Computed values

MgAl₂O₄ spinel by HSE06 => theoretical least direct gap 7.19 eV
Sm3Sc3Pd2Pt (P-62m), interstitial H by BEEF-vdW (remark: 4f moments left out) => binding energy of one added H atom 0.59 eV, volume that one added H atom takes up 1.5 Å³, change of the cell's net moment with one H atom added 0.00 μB
YNb₉ (001) (#129) by PBE => surface energy 0.72 J/m2
Na₂HfO₃ (#12) by G₀W₀@r²SCAN => least direct gap by G0W0 from r2SCAN 7.36 eV, excess of the least direct gap over the band gap by G0W0 from r2SCAN 0.03 eV